## non-crystalline InGaZnO4 formed by cooling at 3 kelvin per picosecond, O atom (bonded to 2 In, 1 Ga and 1 Zn at 1.87 to 2.52 Å), defect-free, quenched sample 4
r2SCAN with semicore states results
remark: such values missed their lab check; a learned potential made the glass
C_Q (e²qQ/h) of ¹⁷O: -2.62 MHz

## α-quartz SiO2 (space group P3221), interstitial H, charge +1, atom: O with 1 H at 1.00 Å and 2 Si at 1.75 to 1.76 Å, 1.0 Å from the defect
r2SCAN ΔSCF results
remark: such values missed their lab check
EB(O 1s) − EB(O 1s, perfect crystal): 3.80 eV
initial-state O 1s binding-energy shift with respect to the pristine crystal: 3.71 eV
final-state contribution to the O 1s core-level shift relative to the perfect crystal: 0.09 eV